Simulation summary

DFT-PBEsol predicts that AgGeSeF in P4/nmm (remark: doubtful) has an electron effective mass m* of 0.60 m_e.

r²SCAN+D3(BJ)-ATM predicts that H2InCl5 in P1 has an electron effective mass m* of 0.81 m_e.

DFT (LDA) gives KNaZn2P2 in P4mm an electron effective mass m* of 0.24 m_e.

r²SCAN+D4 gives BeCu2Br2Cl2 in Fmm2 an electron effective mass m* of 0.33 m_e.